Computed values

1. Ge2S3Se [P-3m1]: r2SCAN (remark: doubtful: it includes the strain energy of another functional's geometry) energy of formation -0.24 eV/atom